Calculated properties

crystal; symmetry; functional; result
Sr3C3Te; No. 187; DFT (r2SCAN); "mean atoms-in-molecules (AIM) charge on Sr 1.47 e; mean atoms-in-molecules (AIM) charge on C -0.98 e; mean atoms-in-molecules (AIM) charge on Te -1.45 e"
C30H28N4; P-1; r2SCAN+rVV10; "mean atoms-in-molecules (AIM) charge on C 0.13 e; mean atoms-in-molecules (AIM) charge on H 0.04 e; mean atoms-in-molecules (AIM) charge on N -1.27 e"
Cd2K2SeS2; No. 12; r2SCAN+rVV10; "mean atoms-in-molecules (AIM) charge on K 0.82 e; mean atoms-in-molecules (AIM) charge on Cd 0.84 e; mean atoms-in-molecules (AIM) charge on Se -1.13 e; mean atoms-in-molecules (AIM) charge on S -1.10 e"
Zn2Au2Cu2Pd; No. 12; DFT (r2SCAN); "mean atoms-in-molecules (AIM) charge on Pd -0.44 e; mean atoms-in-molecules (AIM) charge on Cu 0.21 e; mean atoms-in-molecules (AIM) charge on Au -0.43 e; mean atoms-in-molecules (AIM) charge on Zn 0.44 e"
GaInV4C2; No. 187; DFT (r2SCAN); "mean atoms-in-molecules (AIM) charge on V 1.21 e; mean atoms-in-molecules (AIM) charge on In -0.52 e; mean atoms-in-molecules (AIM) charge on Ga -0.66 e; mean atoms-in-molecules (AIM) charge on C -1.83 e"
NpSiH; No. 63; DFT (r2SCAN); "mean atoms-in-molecules (AIM) charge on Np 1.46 e; mean atoms-in-molecules (AIM) charge on Si -0.86 e; mean atoms-in-molecules (AIM) charge on H -0.61 e"
VAlLa3S7; No. 173; DFT (r2SCAN); "mean atoms-in-molecules (AIM) charge on La 1.95 e; mean atoms-in-molecules (AIM) charge on Al 2.35 e; mean atoms-in-molecules (AIM) charge on V 1.29 e; mean atoms-in-molecules (AIM) charge on S -1.36 e"
Bi3O10As2; No. 2; DFT (r2SCAN); "mean atoms-in-molecules (AIM) charge on Bi 2.08 e; mean atoms-in-molecules (AIM) charge on As 2.82 e; mean atoms-in-molecules (AIM) charge on O -1.19 e"